Simulation summary

According to DFT (r2SCAN), InScY2C [P4/mmm, tetragonal] has an energy of formation of -0.71 eV/atom.